First-principles data

According to r2SCAN, Ti₅VFe₄ in No. 123 has a volume per atom of 13 A^3/atom.
At the r2SCAN level, Y₃Sb₅O₁₂(111) surface in No. 217 shows a surface energy γ of 0.9 J/m^2.
According to r2SCAN+rVV10, C₄H₇AsO₂S₂ in No. 43 has a total magnetic moment per atom of 0.0 Bohr magnetons per atom.
According to r2SCAN+rVV10, HoPtSb(100) surface in No. 216 has a work function Φ of 3.8 eV.